First-principles data

Compound; Case; Method; Remark; ETS (vs. free gas + empty glass) [eV]; Barrier height from the molecule's lowest-energy configuration adjacent to the bond [eV]
SiO2 in non-crystalline form; reaction Si-O + HBr → Si-Br + H-O of one molecule with one Si-O bond, attack on Si bonded to 4 O, cleaving one typical 1.61 Å bond to O that bridges 2 Si at 158°; PBE0-D3(BJ) on r2SCAN+rVV10 geometries; "barely checked against measurements; a learned potential made the glass; probably about 0.2 eV too low, to judge by coupled cluster on molecules"; 1.58; 1.91